[RPBE ΔSCF on r2SCAN+rVV10 geometries] clean cubic TaN(100) in a distorted geometry, C atom (bonded to N and 3 C; one of 2 alike) of intact adsorbed W(NtBu)2(NMe2)2, areal coverage of 0.65 per square nanometer (remark: its lab check passed, but had no case like this; the thin slab distorts; the surface is metastable, as it has a lower form; the slab is probably too thin, so it may be 0.4 eV off; at best metastable, as a reacted form is lower; a bond of the surface opens; the hole is probably overscreened in this small cell; a charge-transfer final state, so the main line may lie higher): C 1s BE (vs. EF, one-point calibration to experiment) = 286.82 eV
[HSE06 (relaxed in HSE06)] interstitial H in non-crystalline Ga-Zn oxide of metal ratio Ga:Zn = 1:5, Δμ = 0 relative to ½H2, EF = CBM, sample 2 with 150 atoms (remark: a learned potential made the glass; not checked against measurements; includes a lasting rearrangement of the glass): minimum formation energy across sites in the -1 charge state (O–H configuration with two electrons trapped nearby) = -0.10 eV
[PBEsol] Pca2₁ Hf0.25Zr0.75O2 with 6.25% Al on cation sites, compensated by vacancies on 1.56% of O sites, fully relaxed, single Zr23Hf7Al2O63 SQS (remark: not checked against measurements): polycrystalline bulk modulus in the Hill approximation = 190 GPa, shear modulus G (VRH) = 81 GPa
[HSE06] ordered Hf0.5Zr0.5O2 in P21, #4, Ce incorporated on the Hf sublattice, alloy with an ordered atomic arrangement (remark: less sure for a partly filled d or f shell; the host's gap may be too narrow; not checked against measurements): acceptor ionization energy (0/-1) = 3.47 eV, transition level ε(0/-1) measured down from the CBM = 2.26 eV
[DD-PBE0 on HSE06 geometries] α-quartz SiO2, defect pair of interstitial F and S incorporated on the O sublattice, charge 0, spin 1/2, about C1 symmetry, nucleus: O with 2 Si at 1.61 to 1.62 Å, 3.19 Å from the atom with the most spin: Fermi contact hyperfine coupling a_iso of ¹⁷O = -6.05 MHz, uniaxial hyperfine constant b of the oxygen-17 nucleus (A∥ = a + 2b) = -1.43 MHz, nuclear quadrupole coupling constant of ¹⁷O = -5.55 MHz, Voronoi spin population of the atom = 0.013 electrons
[HSE06] ZnSe, Ir incorporated on the Zn sublattice: lowest stable net charge = -1 e
[PBEsol ΔSCF on r2SCAN+rVV10 geometries] O(2×1)/Mo(110) with threefold-hollow adsorption at θ_O = 0.5, Cl atom (bonded to 3 Mo of the surface) of the adsorbed product of the step MoO2Cl2 → MoO2Cl* + Cl*, areal coverage of 0.89 per square nanometer (remark: its lab check passed, but had no case like this; the product may have lower forms): Cl 2p3/2 BE (vs. EF, one-point calibration to experiment) = 198.97 eV
[r2SCAN] a-In-Ga-O (cation ratio In:Ga = 1:2), O atom (bonded to 2 In and 1 Ga; 2.92 Å from the defect) at an O vacancy (charge +2; the missing O was bonded to 2 In and 1 Ga; nearest metals In at 2.2 Å, In at 2.3 Å, Ga at 2.8 Å, Ga at 3.3 Å and Ga at 3.5 Å) (remark: such values missed their lab check; a learned potential made the glass; includes a lasting rearrangement of the glass): ¹⁷O quadrupolar coupling constant C_Q = 6.10 MHz, asymmetry parameter of the nuclear quadrupole interaction = 0.56
[HSE06 ΔSCF on r2SCAN+rVV10 geometries] pristine monoclinic HfO2(001), O atom (in C3H7O; bonded to C, and to Hf of the surface; accepting an H bond from O) of reacted iPrOH (split into C3H7O (on Hf) and H (on O)), areal coverage of 0.95 per square nanometer (remark: not checked against measurements; the surface is metastable, as it has a lower form; other products may be lower): ΔEB(O 1s) relative to O bonded to H and C in the free 2-propanol molecule = -1.89 eV
[PBEsol on r2SCAN geometries] Mo2C in Pbcn, #60, interstitial Nb (remark: not checked against measurements; it pushes an atom of Mo off its site): heat of solution of Nb from bulk niobium = 5.12 eV
[r2SCAN] Ni2Al3 in P-3m1, #164, Pd incorporated on the Ni sublattice: partial charge on palladium from Bader analysis = -3.06 e, μ(Pd) = 0 μB, trace of the relaxation volume tensor = 6.4 Å³, closest Pd-Al contact = 2.47 angstrom, closest Pd-Ni contact = 2.76 angstrom
[r2SCAN+rVV10] Ge(001)-(2×1), bare except at the reaction site, reaction CH3* + H* → CH4(g) (recombinative desorption) at facing atoms of two dimer rows (Ge-CH3 and Sn-H), 2.56 nm² surface cell (remark: not checked against measurements): reaction energy to the separated products = 0.17 eV, reaction energy with products still adsorbed = 0.07 eV, desorption energy of the volatile product = 0.10 eV
[r2SCAN] regular Si-N bond near the interface of nitrided SiO2 on the polar faces of 4H-SiC, 0.3 Å into the amorphous SiO2 from interface 1, the Si face, (0001), of 4H-SiC against nitrided SiO2, total charge 0, reaction: Si-N + HF → Si-F + H-N (remark: one path at one site in one model; an end point may not be fully relaxed; more than one step, with one saddle converged; not checked against measurements): activation energy of the reverse reaction = 0.82 eV
[ωB97M-V/SMD//B3LYP-D4] oxidation of the Si–Si bond in the silicon cluster model SiF3-SiH2SiH3 by HO2⁻ in aqueous solution, pathway other than the lowest located, oxidation via two or more elementary steps, 3 additional waters treated explicitly, 1 molar etchant (remark: this method missed its lab check; rough, as a constrained structure stands in for a saddle): largest free energy barrier at 25 °C measured from the reactants or any preceding minimum = 43.3 kJ/mol
[PBEsol] rocksalt CaO with 2 Ca replaced by Zn in a supercell of 16 formula units, one quasi-random cell, stress-free, space group Fmm2, pseudocubic axes a ≤ b ≤ c, single domain at 0 K and fixed strain (remark: the same calculation in r2SCAN+rVV10 missed its lab check; functionals disagree on whether it's polar; the cell is polar, so this may be a frozen ferroelectric's response): isotropic average of the static dielectric tensor = 40.5, εs along a = 43.0, static dielectric constant along b = 39.2, static dielectric tensor component εcc = 39.2
[PBE0-D3(BJ) on r2SCAN+rVV10 geometries] BSG (Si30B8O72, B:Si = 4:15), reaction B-O + H2 → B-H + H-O of one molecule with one B-O bond, one site picked for a low-lying product, d(B–O) = 1.38 Å, ∠B–O–B = 130°, attacked B bound to 3 O, leaving O to 2 B (remark: not checked against measurements; the glass is a bond-switching model): energy of the unreacted molecule adjacent to the bond vs. the isolated molecule and guest-free glass = -0.12 eV